formula & space group & case & functional & remark & result \\
\hline
Al & Fm-3m & Mn-Ti complex formed by replacing two Al atoms with one Mn and one Ti, 108 atoms in the defect-free supercell & PBEsol on rescaled r²SCAN geometries & the same calculation in r2SCAN missed its lab check on indium's pairs in Cu and Ag; may not be converged with the k-mesh & E_bind for the most energetically favourable geometry found (positive if bound) 0.064 eV \\
rock-salt MgO & - & vacancy–B defect pair (Vac_Mg–B_Mg), charge 0, spin 1/2, about Cs symmetry, nucleus: Mg with 6 O at 2.03 to 2.14 Å, 2.14 Å from the atom with the most spin, mean of 2 alike, the higher in isotropic coupling's size of 2 such & HSE06 & HSE06, which gave the structure, may spread the hole too far; the isotropic part lacks core polarization & ²⁵Mg principal hyperfine coupling constant of smallest magnitude 1.79 MHz; ²⁵Mg A-tensor eigenvalue ranked second by absolute value 2.48 MHz; magnesium-25 hyperfine interaction along the principal axis of strongest coupling 2.52 MHz \\
amorphous In-Ga mixed oxide with a molar In-to-Ga ratio of 1:2 & - & O atom (bonded to 1 In and 2 Ga at 1.87 to 2.18 Å), melt-quench model no. 7, without defects & r2SCAN & such values missed their lab check; a learned potential made the glass & C_Q (e²qQ/h) of ¹⁷O 5.98 MHz; quadrupolar asymmetry 0.36 \\
α-Al2O3 & R-3c & Si–C defect pair (Si_Al–C_Al), charge -1, spin 1/2, about C1 symmetry, nucleus: Al with 6 O at 1.83 to 2.10 Å, 3.13 Å from the atom with the most spin & DD-PBE0 on HSE06 geometries & - & aluminum-27 nuclear quadrupole coupling eQV_zz/h 5.09 MHz; spin density integrated over the atom's Voronoi cell 0.005 electrons \\
amorphous In-Zn mixed oxide with a molar In-to-Zn ratio of 1:3 & - & Zn atom (bonded to 3 O; to 4 O without the defect; 2.78 Å from the defect) at an O vacancy (charge 0; the missing O was bonded to 1 In and 3 Zn; nearest metals Zn at 1.8 Å, Zn at 1.9 Å, In at 2.2 Å, Zn at 2.8 Å and Zn at 3.4 Å) & r2SCAN & not checked against measurements; a learned potential made the glass; with the core hole its sign may differ & Zn 1s BE shift (initial state only) vs. mean Zn BE of the defect-free film 0.40 eV; initial-state Zn 1s core-level binding energy shift relative to the same atom in the defect-free structure 0.33 eV \\
HfO2 in the amorphous state & - & reaction Hf-O + H2S → Hf-SH + H-O of one molecule with one Hf-O bond, attack at Hf 6-fold coordinated by O, leaving O 3-fold coordinated by Hf at 106° and 147° to the reacting bond, one 2.08 Å bond chosen for low TS and product energies & r²SCAN+rVV10 & barely checked against measurements; a learned potential made the glass; other bonds change too; probably about 0.2 eV too low, to judge by coupled cluster on molecules; the search is unsure in glasses with a metal; the highest of 2 saddles; the attacked bond doesn't fully break; a higher saddle may lie on the way & E_TS (vs. free gas + empty glass) 1.54 eV; activation energy relative to the molecule's lowest-energy state next to the bond 1.21 eV \\
the reaction Ru(acac)2(CO)2* + O* → Ru(CH3C(O)CHC(CH2)O)(acac)(CO)2* + OH* on Ru(0001) precovered with 7.5 O per nm² & - & 1.59 nm² cell, acac: acetylacetonate & rev-vdW-DF2 & - & C–H distance in the transition state, breaking bond 1.32 Å; H-O separation at the saddle point for the nascent bond 1.37 Å; magnitude of the imaginary frequency at the transition state in the rigid-slab approximation 1393 cm-1; Q_ads^TS (Bader, net) -1.18 e; zero-point energy correction to the forward activation energy -0.12 eV \\
amorphous 3:1:1 indium-gallium-zinc oxide & - & In atom (with a share of the trapped electrons; neighbours O at 2.08, 2.11 and 2.14 Å; nearest metal In at 2.76 Å; 1.56 Å from the defect) at an O vacancy with one H 3.6 Å away (charge -1; as H on metal; the missing O was bonded to 2 In and 1 Zn; the metals nearest to the vacant site are In at 1.6 Å, In at 2.1 Å, In at 2.2 Å, Zn at 2.6 Å and Zn at 3.1 Å) & HSE06 on r²SCAN geometries & such values missed their lab check, which had only other elements; a learned potential made the glass; it may ionize in a larger cell; metals trap two of the electrons, and in HSE06 such forms are almost never as stable as charge +1 & ¹¹⁵In NMR quadrupolar coupling parameter C_Q 296 MHz; quadrupolar asymmetry 0.76 \\